{"formula": "BaCd3Sn2O8", "sg": "Pm", "xc": "vdW-DF3-opt2", "mixing enthalpy with respect to Pbam Ba2SnO4 and Pbam Cd2SnO4 [meV/atom]": 26.41}
{"formula": "Ba3CdSn2O8", "sg": "#6", "xc": "vdW-DF3-opt2", "mixing enthalpy with respect to Pbam Ba2SnO4 and Pbam Cd2SnO4 [meV/atom]": 16.31}